First-principles data

Nb2V3Rh in P63/mmc by PET-OMat-S (machine-learned potential) -> elastic constant C44 60.12 GPa, Poisson's ratio (Hill average) 0.345
BaNbRhO6 in P312, trigonal by DFT (PBEsol) -> elastic constant C44 31.02 GPa, largest spin moment on one atom 0.937 μB, Poisson's ratio (Hill average) 0.346, longitudinal speed of sound in a polycrystal 5.090 km/s, transverse speed of sound in a polycrystal 2.471 km/s, elastic Debye temperature 334.4 K
CsCdAs in P4/nmm, tetragonal by PET-OMAD-S (machine-learned potential) -> elastic constant C44 10.23 GPa, Poisson's ratio (Hill average) 0.228, longitudinal speed of sound in a polycrystal 2.550 km/s, transverse speed of sound in a polycrystal 1.514 km/s, elastic Debye temperature 159.7 K
BaRhPtIn2 in P4/nmm by PET-OMat-S (machine-learned potential) -> elastic constant C44 15.16 GPa, Poisson's ratio (Hill average) 0.378, longitudinal speed of sound in a polycrystal 3.250 km/s, transverse speed of sound in a polycrystal 1.440 km/s, elastic Debye temperature 165.9 K
Zr3Ir2PdAl3 in P-62m by MACE-MPA-0 (machine-learned potential) -> elastic constant C44 90.05 GPa, Poisson's ratio (Hill average) 0.364, longitudinal speed of sound in a polycrystal 5.008 km/s, transverse speed of sound in a polycrystal 2.313 km/s, elastic Debye temperature 299.1 K
Sr2Ca2Zn3 in R-3m, rhombohedral by PET-OMat-S (machine-learned potential) -> elastic constant C44 13.87 GPa, Poisson's ratio (Hill average) 0.281, longitudinal speed of sound in a polycrystal 3.191 km/s, transverse speed of sound in a polycrystal 1.760 km/s, elastic Debye temperature 184.6 K
ScZr2N3 in P-3m1, trigonal by SevenNet-0 (machine-learned potential) -> elastic constant C44 122.6 GPa, Poisson's ratio (Hill average) 0.311, longitudinal speed of sound in a polycrystal 7.896 km/s, transverse speed of sound in a polycrystal 4.133 km/s, elastic Debye temperature 601.2 K
MgPb2S2Se in P3m1 by PET-OMat-S (machine-learned potential) -> elastic constant C44 37.20 GPa, Poisson's ratio (Hill average) 0.271, longitudinal speed of sound in a polycrystal 3.750 km/s, transverse speed of sound in a polycrystal 2.101 km/s, elastic Debye temperature 238.4 K